{"formula": "TiCo", "sg": "No. 221", "xc": "DFT (PBEsol)", "mean density of states in a window of roughly ±0.4 eV centred on EF [states/eV per atom]": 1.060, "spin polarisation near the Fermi level [%]": 15.09, "highest spin moment of any atom [μ_B]": 0.709}